When Ni at the Σ9 (114)[1-10] symmetric tilt boundary in body-centred cubic W (taking the place of tungsten atoms, 4.69 solute atoms per square nanometre) is calculated with PBEsol + Landauer transport (remark: the same calculation in r2SCAN missed its lab check on pure metals' clean boundaries; the functionals differ widely on the added resistance; may not be converged), the RA_doped − RA_clean is 0.37 fΩ m², the specific resistance is 1.59 fΩ m², the mean electron reflectivity is 60.2 % and the conductance per area from the Landauer formula is 0.3782 ×10¹⁵ S/m².